DFT results

In the lab, CoSi (P213) shows a work function of 4.87 eV (polycrystal). Within LDA, the (2 0 1) facet of B20 CoSi (#198) (treated as non-magnetic) is found to have a WF of 5.1 eV.
Mn$_{\mathrm{In}}$ in CdInPSe (#160) was studied in the study of a defect in HSE06 (with r2SCAN+rVV10's lattice and size correction), where its HSE06 defect acceptor level above the VBM equals 0.38 eV and its HSE06 ionization energy of the deepest defect level, measured from the nearer band edge equals 0.38 eV.
The (2 1 1) facet of YCu$_4$Ge$_2$ (#136) was studied in r2SCAN (remark: on (211), with the saddle 0.37 eV below the gas), where its r2SCAN activation energy for H$_2$O dissociation from the gas phase equals 0.00 eV.
Zn$_2$GaO$_2$N (#36) was studied in HSE06, where its volume equals 12 A^3/atom.
The (110) surface of ZnScGaO4 (Imma) was studied in r2SCAN, where its ionisation energy equals 5.8 eV.
Within r2SCAN, the (1 0 1) facet of Na$_2$CdGeS$_4$ (#82) (remark: perhaps lowered by a distortion) is found to have a γ$_{surf}$ of 0.4 J/m2.
Within r2SCAN, the (3 1 1) facet of La$_5$B$_2$N$_6$ (#12) is found to have an O adsorption energy (r2SCAN) of -2.748 eV.
Within r2SCAN, Al8SbAs7 (F-43m) is found to have a net spin moment of 0.0 Bohr magnetons per atom.
Within HSE06, AgAsSe (#62) is found to have a theoretical smallest valence-to-conduction band separation at the same k-point of 0.10 eV and a theoretical band gap with SOC of 0.00 eV.
α-Na$_2$UO$_4$ was studied in HSE06, where its theoretical band gap equals 3.9 eV.
Within r2SCAN, CuGe64 (R-3m) is found to have a density of 5.29 g/cm³, an energy relative to the most stable decomposition products of 32 meV/atom, an atomisation energy per atom of 3.85 eV atom⁻¹ and a D(E$_F$) of 0.10 per eV per atom.
Within r2SCAN+U+rVV10, the (1 1 0) facet of La$_4$PtO$_8$ (#12) is found to have a γ$_{surf}$ of 1.1 J/m2.